First-principles data

* AsInO₄ in I4₁/amd: r2SCAN+D4 mean electronic relative permittivity 3.690, long-wavelength refractive index (mean over directions) 1.921, birefringence (extraordinary less ordinary index) 0.127
* Cl₆Cs₂FrI₃ in C2/m: GGA-PBEsol mean electronic relative permittivity 3.563, long-wavelength refractive index (mean over directions) 1.888
* lithium aluminum sulfide LiAlS₂ in I-42d: r²SCAN mean electronic relative permittivity 3.997, long-wavelength refractive index (mean over directions) 1.999, birefringence (extraordinary less ordinary index) 0.032
* rubidium lead thallium bromide RbPbTlBr₆ in P312, +0.75% biaxial strain in the (11-20) plane: r²SCAN mean electronic relative permittivity 3.399, long-wavelength refractive index (mean over directions) 1.844
* magnesium indium sulfide MgIn₂S₄ in I-4: r²SCAN mean electronic relative permittivity 4.848, long-wavelength refractive index (mean over directions) 2.202, birefringence (extraordinary less ordinary index) 0.051
* MgS₄Se₂Zn₅ in P3m1, +2% biaxial strain in the (0001) plane: r2SCAN+D3(BJ)-ATM mean electronic relative permittivity 5.389, long-wavelength refractive index (mean over directions) 2.321, birefringence (extraordinary less ordinary index) -0.031
* S₂Si in Fdd2: GGA-PBEsol mean electronic relative permittivity 4.411, long-wavelength refractive index (mean over directions) 2.100
* B₂GeMgO₆ in R-3: DFT-LDA mean electronic relative permittivity 3.349, long-wavelength refractive index (mean over directions) 1.830, birefringence (extraordinary less ordinary index) -0.141
* Cu₂LiS₃SeV in Cm: GGA-PBEsol (remark: doubtful) mean electronic relative permittivity 5.990, long-wavelength refractive index (mean over directions) 2.447
* magnesium zinc selenide Mg₃ZnSe₄ in Amm2: GGA-PBEsol mean electronic relative permittivity 5.073, long-wavelength refractive index (mean over directions) 2.252
* gold niobium telluride Au₃NbTe₄ in P-43m, -3% biaxial strain in the (110) plane: GGA-PBEsol (remark: doubtful) mean electronic relative permittivity 12.24, long-wavelength refractive index (mean over directions) 3.499
* lithium silver indium chloride Li₃AgIn₂Cl₆ in C2: r²SCAN mean electronic relative permittivity 3.793, long-wavelength refractive index (mean over directions) 1.948
* CaBi2HfO6 in R3, at 6 GPa: AM05 mean electronic relative permittivity 5.696, long-wavelength refractive index (mean over directions) 2.387, birefringence (extraordinary less ordinary index) -0.082
* MgS₃Te₂Zn₄ in Imm2, +1% uniaxial strain along [100]: GGA-PBEsol (remark: doubtful) mean electronic relative permittivity 6.858, long-wavelength refractive index (mean over directions) 2.619
* cesium thallium bromide Cs₄TlBr₅ in I4, +1% biaxial strain in the (001) plane: DFT-LDA mean electronic relative permittivity 2.895, long-wavelength refractive index (mean over directions) 1.701, birefringence (extraordinary less ordinary index) 0.001
* BiS2 in P-1: GGA-PBEsol (remark: doubtful) mean electronic relative permittivity 10.58, long-wavelength refractive index (mean over directions) 3.252
* AgGeInS₃Te in P1: GGA-PBEsol (remark: doubtful) mean electronic relative permittivity 8.031, long-wavelength refractive index (mean over directions) 2.834
* silver bismuth gallium sulfide Ag₂BiGaS₄ in I-4, on the lattice of Ag2BiGaSe4: EV93 mean electronic relative permittivity 6.419, long-wavelength refractive index (mean over directions) 2.534, birefringence (extraordinary less ordinary index) 0.082
* CaCl₂Cs₂I₂ in I4/mmm: r²SCAN mean electronic relative permittivity 2.582, long-wavelength refractive index (mean over directions) 1.607, birefringence (extraordinary less ordinary index) -0.053
* AsBiO₆Sr in P312: BLYP mean electronic relative permittivity 4.511, long-wavelength refractive index (mean over directions) 2.124, birefringence (extraordinary less ordinary index) -0.477
* Bi₃Cs₂RbSSe₃Te₂ in P1: r2SCAN+D3(BJ)-ATM mean electronic relative permittivity 8.469, long-wavelength refractive index (mean over directions) 2.910
* CaHInSi in P3m1: GGA-PBEsol (remark: doubtful) mean electronic relative permittivity 16.61, long-wavelength refractive index (mean over directions) 4.076
* sodium titanium fluoride Na₂TiF₆ in P-31m: AM05 mean electronic relative permittivity 2.242, long-wavelength refractive index (mean over directions) 1.497, birefringence (extraordinary less ordinary index) 0.014; vs measured: Na2TiF6 (hexagonal, P321): refractive index 1.419 (at 589 nm, in the basal plane)
* Br₂CdLa₂O₄Pb in Amm2: r²SCAN mean electronic relative permittivity 4.275, long-wavelength refractive index (mean over directions) 2.068
* scandium indium aluminum nitride Sc₂InAl₂N₅ in C2/m, +2% biaxial strain in the (001) plane: r2SCAN+D3(BJ)-ATM mean electronic relative permittivity 7.124, long-wavelength refractive index (mean over directions) 2.669
* In₂P₂S₂SeTe₅ in P1, +1% uniaxial strain along [010], other dimensions held: r²SCAN (remark: doubtful) mean electronic relative permittivity 8.039, long-wavelength refractive index (mean over directions) 2.835
* BrCaHO in P6₃mc: PBEsol+D3(BJ) mean electronic relative permittivity 3.283, long-wavelength refractive index (mean over directions) 1.812, birefringence (extraordinary less ordinary index) -0.019
* InGaP2 in Cmmm: r2SCAN+D3(BJ)-ATM mean electronic relative permittivity 8.918, long-wavelength refractive index (mean over directions) 2.986
* indium tantalum niobium oxide In₂TaNbO₈ in P2: N12 mean electronic relative permittivity 4.909, long-wavelength refractive index (mean over directions) 2.216
* potassium lithium oxide KLiO in Cmce, +2.25% shear strain between [100] and [010]: PBEsol+D3(BJ) mean electronic relative permittivity 3.095, long-wavelength refractive index (mean over directions) 1.759
* cadmium magnesium zinc sulfide Cd₂Mg₃ZnS₆ in Cm: GGA-PBEsol mean electronic relative permittivity 5.074, long-wavelength refractive index (mean over directions) 2.252
* O₈PbSiSn₅ in Imm2: r²SCAN mean electronic relative permittivity 5.022, long-wavelength refractive index (mean over directions) 2.241